First-principles data

Task: estimate the HSE06 result for neutral antisite calcium on the yttrium sublattice (Ca<sub>Y</sub>) in CaY<sub>2</sub>SnN (space group P4/mmm, No. 123) (supercell of 30 atoms).
Answer: density of electronic states g(E) within roughly 0.4 eV on either side of the Fermi level 0.314 states/eV per atom

Task: estimate the HSE06 result for a neutral missing magnesium atom (v<sub>Mg</sub>) (next to 1 Bi, 1 In and 10 Mg) in Mg<sub>14</sub>InBi (space group P-6m2, No. 187) (supercell of 48 atoms) (remark: doubtful).
Answer: density of electronic states g(E) within roughly 0.4 eV on either side of the Fermi level 0.344 states/eV per atom

Task: estimate the HSE12 result for a neutral missing palladium atom (v<sub>Pd</sub>) (10-fold site) in Pd<sub>7</sub>ZnAs<sub>2</sub>Te<sub>2</sub> (space group I4/mmm, No. 139) (supercell of 24 atoms).
Answer: density of electronic states g(E) within roughly 0.4 eV on either side of the Fermi level 0.308 states/eV per atom

Q: What does GGA-PBEsol give for niobium at the scandium position (Nb<sub>Sc</sub>) in LaSc<sub>2</sub>Ga<sub>2</sub> (space group I4/mmm, No. 139) (sublattice concentration 1/10)?
A: The density of electronic states g(E) within roughly 0.4 eV on either side of the Fermi level is 1.022 states/eV per atom.

Q: What does mTASK give for chlorine at the sulfur position (Cl<sub>S</sub>) (site 1 of 3) in NbW<sub>3</sub>S<sub>3</sub>Se<sub>5</sub> (space group P3m1, No. 156) (sublattice concentration 1/9)?
A: The density of electronic states g(E) within roughly 0.4 eV on either side of the Fermi level is 0.282 states/eV per atom.

Q: What does rev-vdW-DF2 give for aluminum at the platinum position (Al<sub>Pt</sub>) in YPt<sub>2</sub>Ge (space group P6<sub>3</sub>/mmc, No. 194) (sublattice concentration 1/16)?
A: The density of electronic states g(E) within roughly 0.4 eV on either side of the Fermi level is 0.413 states/eV per atom.

Q: What does HSE06 give for palladium at the copper position (Pd<sub>Cu</sub>) in V<sub>3</sub>Cu<sub>2</sub> (space group I4/mmm, No. 139) (sublattice concentration 1/10)?
A: The density of electronic states g(E) within roughly 0.4 eV on either side of the Fermi level is 0.527 states/eV per atom.

Q: What does LDA give for TaCu<sub>2</sub>Al (space group P4mm, No. 99)?
A: The density of electronic states g(E) within roughly 0.4 eV on either side of the Fermi level is 0.384 states/eV per atom.

Task: estimate the LDA result for Mg substituting for Co in Co2AlSi2 (space group P-3m1) (1 in 12).
Answer: density of electronic states g(E) within roughly 0.4 eV on either side of the Fermi level 0.278 states/eV per atom

Q: What does r²SCAN give for neutral antisite tantalum on the platinum sublattice (Ta<sub>Pt</sub>) (site 4 of 5) in TaNbPt<sub>14</sub> (space group P4/mmm, No. 123) (supercell of 32 atoms)?
A: The density of electronic states g(E) within roughly 0.4 eV on either side of the Fermi level is 0.730 states/eV per atom.

Task: estimate the GGA-PBEsol result for platinum at a substitutional site (Pt<sub>Al</sub>) in hexagonal close-packed aluminum (sublattice concentration 1/36) (remark: doubtful).
Answer: density of electronic states g(E) within roughly 0.4 eV on either side of the Fermi level 0.380 states/eV per atom

Task: estimate the N12 result for zirconium at the tantalum position (Zr<sub>Ta</sub>) (14-fold site) in Ta<sub>4</sub>Mo<sub>3</sub> (space group I4/mmm, No. 139) (sublattice concentration 1/20).
Answer: density of electronic states g(E) within roughly 0.4 eV on either side of the Fermi level 0.964 states/eV per atom

Task: estimate the r²SCAN result for Ru<sub>6</sub>Cu<sub>2</sub>IrCo<sub>6</sub> (space group Cm, No. 8) (remark: not the ground state).
Answer: density of electronic states g(E) within roughly 0.4 eV on either side of the Fermi level 1.093 states/eV per atom, spin polarisation of the electronic states near the Fermi level -12.62 % and maximum local spin moment 1.919 μ_B

Task: estimate the GGA-PBEsol result for Hf substituting for Ca in CaZnIn5 (space group P4/mmm) (1 in 4).
Answer: density of electronic states g(E) within roughly 0.4 eV on either side of the Fermi level 0.401 states/eV per atom

Q: What does vdW-DF-cx give for zinc at the gold position (Zn<sub>Au</sub>) (site 2 of 3) in La<sub>2</sub>Au<sub>4</sub>Ga<sub>3</sub>Al (space group C222, No. 21) (sublattice concentration 1/12)?
A: The density of electronic states g(E) within roughly 0.4 eV on either side of the Fermi level is 0.497 states/eV per atom.

Q: What does HSE06 give for Ti<sub>3</sub>In (space group Pm-3n, No. 223)?
A: The density of electronic states g(E) within roughly 0.4 eV on either side of the Fermi level is 0.990 states/eV per atom.